Computed values

## CsVI3 (space group P63/mmc), neutral I vacancy, 30-atom cell
r2SCAN+D3(BJ) results
remark: not the ground state
cell spin magnetic moment: 19 μB
maximum local spin moment: 3.001 μB